film of monoclinic HfZrO$_4$(001) [ferroelectric hafnia (100)] on ScTaO$_4$(010) by r²SCAN+rVV10 with HSE06 band edges => VBO (HfZrO$_4$ relative to ScTaO$_4$) 0.20 eV, CBO (HfZrO$_4$ relative to ScTaO$_4$) 0.12 eV
largely disordered Mg$_3$Nb/a-HfO$_2$, with 4.5 O/nm² at the interface by r²SCAN with HSE06 band edges (remark: a learned potential made the glass; doubtful) => p-SBH 4.492 eV